First-principles data

At the PBE level, a (10-10)-oriented surface of NiAs-type CrSb (thickness t = 7.0 Å) shows a work function Φ of 4.83 eV.

According to r2SCAN, a neutral germanium vacancy (site 5 of 5) in Pb2Ge5Si5 [P3m1] (36-atom cell, chemical potentials of the pure elements) has a formation enthalpy of 2.76 eV.

At the MACE-MPA-0 (machine-learned potential) level, Ga4PN2As [Pmm2] shows an excess enthalpy over a mechanical mixture of Pmm2 Ga4P3As and Pmm2 Ga4N3As of 109.2 meV per atom.

At the r²SCAN+rVV10 level, AlBN2 [Pmc21] (remark: doubtful: it includes the strain energy of another functional's geometry) shows an excess enthalpy over a mechanical mixture of P63mc AlN and P63mc BN of 254.7 meV per atom.

According to optB88-vdW, Ti2NbCo4Al5 [Pm] (remark: doubtful: it includes the strain energy of another functional's geometry) has a formation energy of -0.34 eV per atom.

At the PBEsol level, a chlorine dopant on an oxygen site (6-fold site) in barium strontium titanium oxide (BaSrTi2O6) [R3m] (1-in-18 replacement) shows a substitutional energy of 2.97 eV.

At the MACE-MPA-0 (machine-learned potential) level, the (100) surface of TiNbP2 [Imm2] (8.3 Å film) shows a surface energy of 2.35 J m-2.

At the PBE level, a 2D sheet of Ga2SeS (remark: doubtful) shows an ionization potential of 5.91 eV.

According to r2SCAN, P substituting for O (site 4 of 4) in Re2MoO9 [Cmmm] (1 in 18) has a N(E) within ~0.4 eV of EF of 0.327 states/eV per atom.

According to PBEsol, SiSn [Ama2] has a calculated Eg of 0.00 eV.

According to PBEsol, the (311) surface of Cu [Fm-3m] (9.7 Å film) has a surface energy of 1.94 J m-2. As measured, Cu (Fm-3m) has a mean surface energy of 1.65 J/m² (solid-vapor).

According to SevenNet-0 (machine-learned potential), an aluminum dopant on a germanium site (site 1 of 2) in HfZrGe2O8 [I-4m2] (1-in-6 replacement) has a substitutional energy of -1.45 eV.

According to PBE+D3, a (11-20)-oriented surface of calcium cadmium phosphide (CaCd2P2) [P-3m1] (thickness t = 8.5 Å) has a conduction band minimum below the vacuum level of 3.32 eV.

At the PBEsol level, the (010) surface of Ba2LaNbO6 [C2/m] (9.1 Å film) shows a conduction band minimum below the vacuum level of 2.90 eV.

At the PBE level, Zn4S3Se [Cm] shows a shortest nearest-neighbor distance of 2.345 Å.

According to revPBE, TiWAl6 intermetallic [P4/mmm] has a N(E) within ~0.4 eV of EF of 0.353 states/eV per atom.

At the r2SCAN level, the (11-20) surface of ScAuSi [P-6m2] (8.4 Å film) shows a mean nearest-neighbour distance of 2.589 Å, a distance between the top and bottom atomic planes of the slab of 6.434 Å and a shortest nearest-neighbor distance of 2.465 Å.

At the PBE+D3(BJ) level, a 2D sheet of tungsten molybdenum sulfide (W2MoS6) [Cm] (1L nanosheet) shows a conduction band minimum below the vacuum level of 3.95 eV.

According to PBEsol, SnSi4C5 [R3m] has a lattice constant a of 3.174 Å and a lattice parameter c of 39.15 Å.

According to PET-OMat-S (machine-learned potential), a (100)-oriented surface of IrSbTe [Pca21] (thickness t = 6.4 Å) has a surface energy of 0.88 J m-2.

At the HSE06@PBE level, a 2D sheet of InGaSSe [R3m] (number of layers: 4) (remark: doubtful) shows an ionization potential of 6.48 eV.

According to rev-vdW-DF2, a neutral germanium vacancy in GeSnSSe [R3m] (calculated in a cell of 28 atoms) has a calculated largest spacing between adjacent energy levels near the Fermi level of 0.464 eV and a calculated energy gap between occupied and unoccupied states of 0.000 eV.

At the PET-MAD-S 1.6 (machine-learned potential) level, Al6NP2As3 [Cm] shows an incompressibility of 82 GPa.

According to BLYP, a neutral interstitial nitrogen atom in rutile RuO2 (biaxially strained by +1% in the (001) plane, supercell of 24 atoms, ruthenium-rich) (remark: doubtful: it includes the strain energy of another functional's geometry) has a formation enthalpy of 4.42 eV.